one Se atom on substrate-free graphene with a hexagonal six-vacancy cluster and O_C substitutions at its 6 rim sites / r2SCAN+rVV10 (remark: not checked against measurements; roughly relaxed, and needn't be a minimum or a saddle) / energy versus the free atom at the pore neck of the widest channel 0.14 eV